DFT results

Within HSE12, B<sub>4</sub>PAsSb<sub>2</sub> (I-42m) (+3% biaxial strain parallel to (001), zero out-of-plane strain) is found to have a calculated band gap of 1.44 eV. SnGeS4 (I-4) was studied in sX-LDA (remark: doubtful: it relaxed to a cell whose proportions differ from the given one's by over 8%), where its electron effective mass equals 0.31 electron masses. Within HSE, CaRhCoP2 (I-4m2) (+4.5% shear strain between [110] and [001]) (remark: doubtful: the cells may differ in a second way, such as a distortion that only some of them made, so their differences needn't come from the stated change) is found to have a density of states within about 0.2 eV of the Fermi level of 0.323 states/eV per atom, a spin polarisation near the Fermi level of -2.95 %, a largest spin moment on one atom of 1.677 μB, an energy relative to the unstrained cell of 4.156 meV/atom and a shear stress of 3.369 GPa. Within PET-MAD-S 1.6 (machine-learned potential), V<sub>6</sub>SiAs (Pm-3) is found to have a lowest optical phonon at the zone centre (negative if imaginary) of 151.6 cm⁻¹. Within HSE, InAl<sub>4</sub>NAs<sub>4</sub> (Imm2) is found to have a calculated band gap of 1.34 eV. cubic spinel Zn<sub>2</sub>SiO<sub>4</sub> was studied in GGA-PBEsol, where its highest zone-centre vibration of the computed cell equals 802.4 cm⁻¹. Within HSE, NbVF<sub>6</sub> (I4/mmm) ((001) in-plane biaxial strain of +1.5%) is found to have a largest spin moment on one atom of 2.440 μB, an energy relative to the unstrained cell of 5.191 meV/atom and a mean in-plane stress, positive in tension of 3.201 GPa. Within EAM (force field), Mo<sub>4</sub>Cu (I4/m) is found to have an elastic constant C44 of 95.81 GPa, a Poisson's ratio (Hill average) of 0.278, a longitudinal speed of sound in a polycrystal of 5.762 km/s, a transverse speed of sound in a polycrystal of 3.193 km/s and an elastic Debye temperature of 426.8 K. Within HISS, Si<sub>6</sub>CSn<sub>2</sub>Ge<sub>3</sub> (C2) is found to have a volume of 20.3 Å³ per atom. Within PBEsol+DMFT, CoNiAgIr (Pmm2) (with the lattice vectors of CoNiAgCu) is found to have a largest lasting moment of a d shell in the paramagnet of 1.101 μB, a largest instantaneous moment of a d shell of 1.726 μB and a mass enhancement of the quasiparticles of 2.400. Zr4AuIn3 (P4/mmm) was studied in GGA-PBEsol (remark: doubtful), where its electron-phonon coupling constant λ equals 0.404. Zn<sub>3</sub>HgS<sub>3</sub>Se (Amm2) was studied in MS0, where its hole mass (harmonic mean over directions) equals 0.318 m_e. Within r2SCAN+D3(BJ), V<sub>2</sub>MoWO<sub>10</sub> (P-4) (remark: not the ground state; doubtful: two programs disagree under rVV10) is found to have a lattice constant c of 4.230 Å. Within optB88-vdW, CaPdAu (Imma) is found to have a volume of 20.3 Å³ per atom. Within GGA-PBEsol, Cu2HgSiS2Se2 (Fmm2) is found to have a bulk modulus of 76 GPa. CaAgGaTe<sub>3</sub> (Cm) was studied in GGA-PBEsol (remark: doubtful: the gap is so narrow that the bands may be inverted), where its hole mass (harmonic mean over directions) equals 0.460 m_e.